{"formula": "rhombohedral SrLaRh", "sg": "R-3m", "xc": "r2SCAN+rVV10", "imaginary part of the interband dielectric function at 0.5 eV": 46, "imaginary part of the interband dielectric function at 0.75 eV": 31, "imaginary part of the interband dielectric function at 1 eV": 26, "imaginary part of the interband dielectric function at 1.25 eV": 21, "imaginary part of the interband dielectric function at 1.5 eV": 17, "imaginary part of the interband dielectric function at 2 eV": 12}